We ran harmonic transition-state theory on r2SCAN+rVV10//rev-vdW-DF2 on the reaction Al(CH3)2(Cp)* → Al(CH3)(Cp)* + CH3* on Al/Cu-terminated η2-CuAl(001) (axes b < c < a) (remark: the same calculation in rev-vdW-DF2 missed its lab check on barriers) and found that its log10 of the rate constant of the forward reaction in s⁻¹ at 200 °C is 11.4, its log10 of the rate constant of the forward reaction in s⁻¹ at 300 °C is 11.7, its log10 of the rate constant of the forward reaction in s⁻¹ at 400 °C is 11.9, its log10(k_rev/s⁻¹) at 300 °C, per site at unit coverages is 13.1 and its log10 of the reaction probability per incident gas molecule at 300 °C is 0.0.
When an I atom (bonded to 3 Ir of the surface) of reacted TiI4 (split into I3Ti (on Ir and O) and I (on Ir)) on Ir(111) with one fcc-bound O atom per four top-layer Ir atoms (2×2 periodicity) (surface coverage 0.98 nm⁻²) is calculated with r2SCAN ΔSCF on r2SCAN+rVV10 geometries (remark: not checked against measurements; other products may be lower), the core-level I 3d5/2 binding-energy shift (relative to I bonded to Ti in gaseous titanium tetraiodide, after adding the adsorbate-free surface's work function) is -0.72 eV, the initial-state part of the I 3d5/2 shift (relative to I bonded to Ti in gaseous titanium tetraiodide, after adding the adsorbate-free surface's work function) is 1.99 eV and the final-state (screening) part of the I 3d5/2 shift (relative to I bonded to Ti in gaseous titanium tetraiodide, after adding the adsorbate-free surface's work function) is -2.71 eV.
We ran r2SCAN-D4/SMD//B3LYP-D4 on acid-promoted Si-O bond cleavage of Si(C₆H₅)(OH)₂-OSiH₃ by H₃O⁺ in aqueous solution, a cluster model for low-k dielectrics and silane monolayers (microsolvated by 3 extra waters, 1 mol/L etchant, associative route) (remark: this method missed its lab check; the change with temperature is unreliable; probably too high, as the hydronium must stay beside the bond) and found that its log10 of the reaction rate per bond in 1/s from the Eyring equation at 80 °C with 1 M etchant is -0.2 and its log10 of the reaction rate per bond in 1/s from the Eyring equation at 160 °C with 1 M etchant is 0.4.
When HBr adsorbed on bare Nb(110) (coverage 0.81 per nm², reacted: split into Br (on Nb) and H (on Nb), 1 Br-H bond opened) is calculated with RPBE (remark: the same calculation in r2SCAN+rVV10 missed its lab check; other products may be lower), the adsorption energy of the reacted state relative to the gas-phase molecule (negative if exothermic) is -3.08 eV.
When a near-interface C dangling bond with three Si back-bonds at Al₂O₃/4H-SiC(0001) (0.9 Å into the 4H-SiC from interface 2, the C face, (000-1), of 4H-SiC against Al2O3, total charge +1, reaction: C-H → bare C + H in a nearby bond) is calculated with DFT-HSE06 (remark: one path at one site in one model; the bonds that change differ from those named; this method missed its lab check), the activation energy of the reverse reaction is 2.60 eV.
When an additional rhodium atom in the amorphous GeS₂ matrix (in the 0 charge state, mean over the most stable site of each cell) is calculated with r2SCAN+rVV10 on r2SCAN geometries (remark: not checked against measurements; a learned potential made the glass; the guest binds to a flaw of the glass in some cells; the glass settled further in some cells), the heat of solution relative to bulk Rh is -0.18 eV and the formation energy with μ_Rh set to the energy of an isolated Rh atom is -5.97 eV.
We ran r2SCAN-D4/SMD//B3LYP-D4 on Si-Si bond cleavage by aqueous HF in the SiF₃-Si(SiH₃)₂GeH₃ cluster model of SiGe (microsolvated by 3 extra waters, 1 mol/L etchant, associative route) (remark: this method missed its lab check; in ωB97M-V/SMD it lies below a neighboring minimum, so is no barrier from that side) and found that its ΔG‡(TS1) vs. separated reactants (Si–F formation + H transfer, 25 °C) is 25.0 kJ/mol.
When the gas-phase ligand exchange Rh(C2H5)2Cl + Zn(C2H5)2 → Rh(C2H5)3 + Zn(C2H5)Cl is calculated with r2SCAN-D4//ωB97X-D3(BJ) (remark: not checked against measurements), the molar reaction enthalpy Δ_rH at T = 298 K is -57.1 kJ/mol.
When an O atom (bonded to 3 In; 3.91 Å from the defect) at an O vacancy holding one H (charge +1; as H on metal; the missing O was bonded to 3 In; nearest metals In at 2.1 Å, In at 2.2 Å, In at 2.3 Å, In at 3.1 Å and In at 3.2 Å) in In₂O₃ with an amorphous structure is calculated with LAK on r2SCAN geometries (remark: such values missed their lab check; a learned potential made the glass), the electric quadrupole coupling constant C_Q of the O-17 nucleus is 5.71 MHz.
We ran r2SCAN + one-dimensional multiphonon theory with HSE06 coupling on a N interstitial adjacent to Ga-site Sc in wurtzite GaN (overall spin moment 2 μB when the defect charge is +1, 1 μB when it is 0) (remark: from an extrapolated curve; such values missed their lab check badly, and real capture can be far faster) and found that its σ_p (direct multiphonon, 300 K, q = 0) is 1.4e-14 cm².
When the splitting of surface-bound N₂H₄ into 2 surface-bound NH₂ fragments on the (211) face of rhodium already carrying 2.8 CH₂CHCH₂ per square nanometer (simulation cell of 1.07 nm² in the surface plane) is calculated with rev-vdW-DF2 (remark: this method missed its lab check on clean surfaces' barriers; any barrier to entering the layer is left out), the E_TS relative to the gas-phase reactant is -0.82 eV.
We ran r2SCAN on r2SCAN+rVV10 geometries on γ-InSe (R3m) doped with P on 3.12% of the Se sites (5.3×10²⁰ cm⁻³) (bulk van der Waals crystal, ordered neutral dopants on the site next to 3 In in the layer's lower half along z, lattice fixed at undoped-host r2SCAN+rVV10 values, 3m site, without spin-orbit coupling) (remark: not checked against measurements; another form is close in energy, and other methods may prefer it) and found that its penetration of the Fermi level into the valence band is 0.279 eV and its depth of E_F below the CB edge is 1.017 eV.
We ran DD-r2SCAN on Al-site Sn in alpha-Al₂O₃ (R3̄c) (overall spin moment 0 μB when the defect charge is +1, 1 μB when it is 0) (remark: one charge is never the lowest (negative U); such values missed their lab check) and found that its lattice relaxation energy in charge state +1, starting from the relaxed structure of charge state 0 is 1.94 eV, its Huang–Rhys factor for lattice relaxation after the charge-state change 0 → +1, evaluated in charge state +1 is 37, its effective vibrational quantum ħΩ at charge +1 along the generalized coordinate Q between charge states +1 and 0 is 46 meV, its lattice relaxation energy in charge state 0, starting from the relaxed structure of charge state +1 is 1.99 eV, its Huang–Rhys factor for lattice relaxation after the charge-state change +1 → 0, evaluated in charge state 0 is 38 and its effective vibrational quantum ħΩ at charge 0 along the generalized coordinate Q between charge states +1 and 0 is 46 meV.
We ran DFT-r2SCAN on Co transport along the (112̄1)/[11̄00] symmetric tilt grain boundary in hexagonal close-packed Ru (remark: this method missed its lab check) and found that its migration barrier of the Co_Ru–V_Ru complex in the [11̄00] direction is 1.39 eV and its migration barrier of the Co_Ru–V_Ru complex in the [112̄6̄] direction is 1.39 eV.
We ran HSE06 on r2SCAN geometries on nitrogen on the germanium site at the undissociated screw dislocation in cubic Ge (Fd3̄m) (Burgers vector 1/2⟨110⟩, line along ⟨110⟩, core structure: glide set, reconstructed with a double period, one defect per 16.1 Å of line) (remark: the same calculation in r2SCAN missed its lab check in Si; an electronic state is unsure) and found that its binding energy to the dislocation (positive = attractive) at a Fermi level 0.17 eV above the VBM is 1.30 eV and its binding energy to the dislocation (positive = attractive) at a Fermi level 0.42 eV above the VBM is 1.67 eV.
When a single Zr adatom at an A step (with a square microfacet) of Re(0001) is calculated with DFT-PBEsol (remark: the same calculation in r2SCAN+rVV10 missed its lab check on metal adatoms), the energy change on adsorbing a free atom at the step's foot (negative if bound) is -8.172 eV.
We ran ωB97M-V//ωB97X-D3(BJ) on the gas-phase ligand exchange Cp2WH2 + SiCl₄ → Cp2W(H)Cl + SiHCl₃ (remark: not checked against measurements) and found that its molar reaction enthalpy Δ_rH at T = 298 K is 22.1 kJ/mol, its ΔG_rxn (100 °C, 1 bar) is 16.1 kJ/mol, its ΔG_rxn (200 °C, 1 bar) is 14.6 kJ/mol, its ΔG_rxn (300 °C, 1 bar) is 13.2 kJ/mol and its ΔG_rxn (400 °C, 1 bar) is 11.9 kJ/mol.
When Mg-site Ti adjacent to Mg-site Na in rock-salt MgO (charge -1, spin 1, about C2v symmetry, nucleus: O with 6 Mg at 2.08 to 2.13 Å, 4.72 Å from the atom with the most spin, mean of 4 alike) is calculated with DFT-HSE06, the isotropic ¹⁷O hyperfine constant A_iso is -0.28 MHz, the uniaxial hyperfine constant b of the oxygen-17 nucleus (A∥ = a + 2b) is -0.12 MHz, the ¹⁷O quadrupolar coupling constant C_Q is 0.23 MHz, the electric field gradient asymmetry parameter is 0.67 and the Voronoi atomic spin population ρ is 0.001 electrons.
When brittle cleavage along a (100) sheet of P solutes occupying Mo lattice sites in cubic Mo (Im3̄m) (2.52 P atoms/nm² (1 per 4 primitive surface cells), charge-neutral supercell, cleaved between atomic layers 1.58 Å apart) is calculated with DFT-r2SCAN (remark: not checked against measurements; r2SCAN probably overstates the clean faces' magnetism), the energy per unit cross-sectional area to cleave into two relaxed surfaces is 5.90 J/m^2.
We ran RPBE//rev-vdW-DF2 on adsorbed Al(CH₃)₂Cl on the aluminum-terminated (110) surface of Al₃Ta already bearing 8.6 CH₃O per square nanometer (simulation cell of 1.4 nm² in the surface plane) (remark: the same calculation in rev-vdW-DF2 missed its lab check on clean surfaces; an adsorbed state may be short-lived; the layer has a lower arrangement that the search missed; it binds differently on the clean surface) and found that its adsorption energy difference from the bare surface (positive if weaker) is 0.84 eV.
When an O atom (neighbours In at 2.07 Å (which has 5 O), In at 2.09 Å (6 O), In at 2.12 Å (6 O)) in amorphous In-Ga-Zn oxide (In:Ga:Zn = 1:2:1) (defect-free, quenched sample 6, 1 eV broadening, energy scale calibrated to ZnO's measured peak) is calculated with LAK with a full core hole on r2SCAN geometries (remark: such values missed their lab check; a learned potential made the glass), the O K-edge absorption onset at a cross section of 0.25 Mb is 531.42 eV, the O K-edge XAS centroid (528–548 eV) is 538.34 eV, the position of the 1st of 3 absorption peaks at the O K edge is 533.1 eV, the O K-edge absorption peak energy (2nd of 3 peaks) is 538.9 eV and the O K-edge absorption peak energy (3rd of 3 peaks) is 540.3 eV.
We ran PBEsol ΔSCF on r2SCAN+rVV10 geometries on an O atom (in C4H12NO3Si; bonded to 2 O; accepting an H bond from O) of the adsorbed product of the step O-SiH2(NEt2)* + O3 → O-SiH2(NEtCHMe-OOOH)* (earlier: SiH2(NEt2)2 binds at O-H and loses NEt2 as HNEt2) on α-cristobalite SiO₂(101) surface with 4.9 single silanol groups per nm² (surface coverage 0.61 nm⁻²) (remark: its lab check passed, but had no case like this; the product may have lower forms; less sure, as electrons probably drifted into a level that the hole pulls down) and found that its O 1s binding energy (referenced to the vacuum level of the adsorbate-free surface, calibrated to one measured line) is 540.65 eV and its O 1s relative binding energy (substrate line set to zero) is 2.71 eV.
We ran optB88-vdW//rev-vdW-DF2 on AlH₃Br* → AlH₂Br* + H* on D0₂₃-ZrAl₃(110), Al-terminated (remark: this method puts whole depositions too far uphill) and found that its energy change of the surface reaction, each species adsorbed on its own is -0.28 eV.
We ran r2SCAN+rVV10 on an isolated Pt adatom on Cu(110) under 3% biaxial tensile strain (remark: this method missed its lab check on metal adatoms; the adatom is metastable, as it's lower once it enters or rearranges the surface) and found that its energy change on adsorbing an isolated atom on the surface (negative if bound) is -5.842 eV.